r2SCAN+rVV10 run on Be6BPO4N4 (Pnma) finished: formation energy from the elements = -2.11 eV/atom